First-principles data

Calculations on the recoil ejection of Cl from the surface of β-Si3N4(0001) with 6.0 Cl and 6.0 NH per nm² (outward normal impulse on an outermost chlorine atom bound to 1 surface silicon atom, recoil energy 5.867 eV, one trajectory in a 1.50 nm² simulation cell at 0 K) with r²SCAN molecular dynamics (remark: the fragment may still share charge with the slab where its flight was stopped) yield a kinetic energy of the Cl along the normal (at 10.3 fs) of 4.82 eV, a kinetic energy of the Cl along the normal (at 20.8 fs) of 3.53 eV, a kinetic energy of the Cl along the normal (at 32.8 fs) of 2.51 eV, a kinetic energy of the Cl along the normal (at 46.3 fs) of 1.81 eV and a kinetic energy of the Cl along the normal (at 64.3 fs) of 1.43 eV.